Within r²SCAN, Sn3Zn4Sr2Ge [P-4m2] is found to have a 3d orbital population per Zn atom (occupied states) of 10, an occupied Zn 3d band center relative to the Fermi level of -7.77 eV, a 5s orbital population per Sn atom (occupied states) of 1.7, an occupied Sn 5s band center relative to the Fermi level of -7.68 eV, a 5p orbital population per Sn atom (occupied states) of 3.9 and an occupied Sn 5p band center relative to the Fermi level of -2.71 eV.
C8H5Mn2NO8 [P-1] was studied in r²SCAN+rVV10, where its 2p orbital population per C atom (occupied states) equals 2.0, its mean energy of the filled carbon 2p states measured from the valence band edge equals -7.09 eV, its 2p orbital population per O atom (occupied states) equals 4.8 and its mean energy of the filled oxygen 2p states measured from the valence band edge equals -5.56 eV.
Na2Cm2Ti3O10 [I4/mmm] was studied in r²SCAN, where its Cm 6d PDOS per atom integrated over occupied states equals 1.1, its centre of the filled Cm 6d band with respect to the valence band maximum equals -3.19 eV, its Cm 5f PDOS per atom integrated over occupied states equals 7.1, its centre of the filled Cm 5f band with respect to the valence band maximum equals -1.41 eV, its 3d orbital population per Ti atom (occupied states) equals 2.0 and its mean energy of the filled titanium 3d states measured from the valence band edge equals -3.49 eV.
Within r²SCAN, V8Zr3Hf [R3m] is found to have a 5d orbital population per Hf atom (occupied states) of 3.1, an occupied Hf 5d band center relative to the Fermi level of -1.28 eV, a 4d orbital population per Zr atom (occupied states) of 3.2, an occupied Zr 4d band center relative to the Fermi level of -1.23 eV, a 3d orbital population per V atom (occupied states) of 3.9 and an occupied V 3d band center relative to the Fermi level of -1.14 eV.
SnSr2O2Se2 [C2/m] was studied in r²SCAN, where its 4p orbital population per Se atom (occupied states) equals 5.0 and its mean energy of the filled selenium 4p states measured from the valence band edge equals -1.36 eV.
Ba3Pb2B3O9Br [C222_1] was studied in r²SCAN, where its 2p orbital population per B atom (occupied states) equals 1.1, its mean energy of the filled boron 2p states measured from the valence band edge equals -4.54 eV, its 2p orbital population per O atom (occupied states) equals 5.1, its mean energy of the filled oxygen 2p states measured from the valence band edge equals -2.98 eV, its 4p orbital population per Br atom (occupied states) equals 5.6 and its mean energy of the filled bromine 4p states measured from the valence band edge equals -2.18 eV.
Within r²SCAN+rVV10, K3La2ThS6 [C2/m] is found to have a 3p orbital population per K atom (occupied states) of 6.0, an occupied K 3p band center relative to the Fermi level of -15.41 eV, a 5d orbital population per La atom (occupied states) of 1.8, a 4f orbital population per La atom (occupied states) of 0.2, an occupied La 4f band center relative to the Fermi level of -3.64 eV and a 6d orbital population per Th atom (occupied states) of 2.4.
Ca2Pd5Cu2Ge [P4/mbm] was studied in r²SCAN, where its 4p orbital population per Ge atom (occupied states) equals 2.9 and its occupied Ge 4p band center relative to the Fermi level equals -3.13 eV.
Within r²SCAN, Sn2In12Mg5 [C2/m] is found to have a 5s orbital population per In atom (occupied states) of 1.3, an occupied In 5s band center relative to the Fermi level of -4.97 eV, a 5p orbital population per In atom (occupied states) of 2.2, an occupied In 5p band center relative to the Fermi level of -3.36 eV, a 5s orbital population per Sn atom (occupied states) of 1.6 and an occupied Sn 5s band center relative to the Fermi level of -6.70 eV.
Ni2AgZn3 [P4/mmm] was studied in r²SCAN, where its 3d orbital population per Ni atom (occupied states) equals 9.1, its occupied Ni 3d band center relative to the Fermi level equals -1.88 eV, its 4d orbital population per Ag atom (occupied states) equals 9.9, its occupied Ag 4d band center relative to the Fermi level equals -5.41 eV, its 3d orbital population per Zn atom (occupied states) equals 10 and its occupied Zn 3d band center relative to the Fermi level equals -7.59 eV.
AlLa3Ge3 [Imm2] was studied in r²SCAN, where its 4s orbital population per Ge atom (occupied states) equals 1.3, its occupied Ge 4s band center relative to the Fermi level equals -8.79 eV, its 4p orbital population per Ge atom (occupied states) equals 2.8 and its occupied Ge 4p band center relative to the Fermi level equals -2.75 eV.
Within r²SCAN, InLa2N3 [C2/c] is found to have a 5p orbital population per In atom (occupied states) of 1.2, a mean energy of the filled indium 5p states measured from the valence band edge of -3.68 eV, a 2p orbital population per N atom (occupied states) of 4.0 and a mean energy of the filled nitrogen 2p states measured from the valence band edge of -1.38 eV.
Mn5Si3 [I4/mcm] was studied in r²SCAN, where its 3d orbital population per Mn atom (occupied states) equals 5.9, its occupied Mn 3d band center relative to the Fermi level equals -2.34 eV, its 3p orbital population per Si atom (occupied states) equals 3.2 and its occupied Si 3p band center relative to the Fermi level equals -4.17 eV.
Within r²SCAN+U, W3V5O20 [P1] is found to have a 3d orbital population per V atom (occupied states) of 2.9, a mean energy of the filled vanadium 3d states measured from the valence band edge of -4.00 eV, a 5d orbital population per W atom (occupied states) of 3.0, a mean energy of the filled tungsten 5d states measured from the valence band edge of -5.84 eV, a 2p orbital population per O atom (occupied states) of 4.8 and a mean energy of the filled oxygen 2p states measured from the valence band edge of -4.07 eV.
In2AuSe [Cmc2_1] was studied in r²SCAN+rVV10, where its 5d orbital population per Au atom (occupied states) equals 9.6, its occupied Au 5d band center relative to the Fermi level equals -4.97 eV, its 5s orbital population per In atom (occupied states) equals 1.3, its occupied In 5s band center relative to the Fermi level equals -5.16 eV, its 5p orbital population per In atom (occupied states) equals 1.7 and its 4p orbital population per Se atom (occupied states) equals 4.5.
PbCeCuSe4 [P21/m] was studied in r²SCAN, where its 6s orbital population per Pb atom (occupied states) equals 1.9, its occupied Pb 6s band center relative to the Fermi level equals -7.61 eV, its 6p orbital population per Pb atom (occupied states) equals 1.5, its 5d orbital population per Ce atom (occupied states) equals 2.0, its 4f orbital population per Ce atom (occupied states) equals 1.1 and its occupied Ce 4f band center relative to the Fermi level equals -0.64 eV.
Within r²SCAN, Pd6AgAs [C2/m] is found to have a 4d orbital population per Pd atom (occupied states) of 9.3, an occupied Pd 4d band center relative to the Fermi level of -2.53 eV, a 4d orbital population per Ag atom (occupied states) of 9.8, an occupied Ag 4d band center relative to the Fermi level of -4.33 eV, a 4s orbital population per As atom (occupied states) of 1.6 and an occupied As 4s band center relative to the Fermi level of -12.00 eV.
Within r²SCAN+rVV10, C8H10ClN3O [P-1] is found to have a 2p orbital population per N atom (occupied states) of 3.4, a mean energy of the filled nitrogen 2p states measured from the valence band edge of -5.35 eV, a 3p orbital population per Cl atom (occupied states) of 5.7 and a mean energy of the filled chlorine 3p states measured from the valence band edge of -0.76 eV.
Within r²SCAN, Ga16Co7Hf6 [Fm-3m] is found to have a 4p orbital population per Ga atom (occupied states) of 2.3 and an occupied Ga 4p band center relative to the Fermi level of -4.12 eV.
PbZnYb [P6_3mc] was studied in r²SCAN, where its 5d orbital population per Yb atom (occupied states) equals 2.0, its occupied Yb 5d band center relative to the Fermi level equals -3.81 eV, its 4f orbital population per Yb atom (occupied states) equals 13.8, its occupied Yb 4f band center relative to the Fermi level equals -0.35 eV, its 3d orbital population per Zn atom (occupied states) equals 9.9 and its occupied Zn 3d band center relative to the Fermi level equals -7.93 eV.
Y4GeBi2 [I-42d] was studied in r²SCAN+rVV10, where its 6s orbital population per Bi atom (occupied states) equals 1.6, its occupied Bi 6s band center relative to the Fermi level equals -11.44 eV, its 6p orbital population per Bi atom (occupied states) equals 3.8 and its occupied Bi 6p band center relative to the Fermi level equals -2.99 eV.
CaBr2·4H2O [P-1] was studied in r²SCAN+rVV10, where its 2p orbital population per O atom (occupied states) equals 5.0, its mean energy of the filled oxygen 2p states measured from the valence band edge equals -4.42 eV, its 1s orbital population per H atom (occupied states) equals 0.4, its mean energy of the filled hydrogen 1s states measured from the valence band edge equals -7.12 eV, its 4p orbital population per Br atom (occupied states) equals 5.7 and its mean energy of the filled bromine 4p states measured from the valence band edge equals -0.76 eV.
Sn3GaAu4La2 [P-4m2] was studied in r²SCAN, where its 4s orbital population per Ga atom (occupied states) equals 1.4, its occupied Ga 4s band center relative to the Fermi level equals -6.21 eV, its 4p orbital population per Ga atom (occupied states) equals 2.3, its occupied Ga 4p band center relative to the Fermi level equals -3.26 eV, its 5s orbital population per Sn atom (occupied states) equals 1.4 and its occupied Sn 5s band center relative to the Fermi level equals -7.86 eV.
Al6Ag3Ni [Pnnm] was studied in r²SCAN, where its 3d orbital population per Ni atom (occupied states) equals 8.9, its occupied Ni 3d band center relative to the Fermi level equals -2.78 eV, its 4d orbital population per Ag atom (occupied states) equals 9.7, its occupied Ag 4d band center relative to the Fermi level equals -6.23 eV, its 3p orbital population per Al atom (occupied states) equals 2.3 and its occupied Al 3p band center relative to the Fermi level equals -4.15 eV.